{"formula": "MgPtIn", "case": "(110) thin film, ~11 Å thick", "xc": "HISS+SOC", "computed band gap [eV]": 0.00}
{"formula": "Ag7Cu2", "sg": "C2/m", "case": "(100) surface, 4.3 Å film", "xc": "r²SCAN", "surface energy [J/m^2]": 1.15}
{"formula": "LaYO3", "sg": "P3m1", "case": "neutral La vacancy, 30-atom cell", "xc": "rSCAN", "M_tot per cell [μB]": 3, "highest spin magnetic moment among all atomic sites [μB]": 0.262}
{"formula": "LaYSc2Pt4", "sg": "P4/mmm", "xc": "GGA-PBEsol", "DOS within ~0.4 eV of EF [states/eV per atom]": 0.679}